With DFT (r2SCAN), we obtain for Mg5RhAu2In2 (space group P4/mbm) a field gradient Vzz (Au) of 8.63 ×10²¹ V/m², a field gradient's asymmetry (Au) of 0.59, a quadrupole coupling size (Au) of 114 MHz and a highest NQR line (Au) of 60.3 MHz.

With DFT (r2SCAN), we obtain for ScNi2Au (space group P4/mmm, no. 123) a field gradient Vzz (Au) of -7.47 ×10²¹ V/m², a field gradient's asymmetry (Au) of 0.00, a quadrupole coupling size (Au) of 98.8 MHz and a highest NQR line (Au) of 49.4 MHz.

With r2SCAN with HSE06 band edges, we obtain for Fe on Hf's site in Sr2Hf3O8 (space group C2/m) (site 4h at 0 0.26 0.5, in the growth that favours it most) a formation energy with Fermi level at valence band top (charge +2) of -1.31 eV, a formation energy with Fermi level at valence band top (charge +1) of -0.89 eV, a formation energy with Fermi level at valence band top (charge 0) of 0.95 eV, a formation energy with Fermi level at valence band top (charge -1) of 2.98 eV, a formation energy with Fermi level at valence band top (charge -2) of 7.03 eV and a formation energy with Fermi level at valence band top (charge -3) of 12.90 eV.

Calculations on Ir2Zn3Ga (space group C2/c, no. 15) with DFT (r2SCAN) yield a field gradient Vzz (Ir) of -35.4 ×10²¹ V/m², a field gradient's asymmetry (Ir) of 0.07, a quadrupole coupling size (Ir) of 699 MHz and a highest NQR line (Ir) of 350 MHz.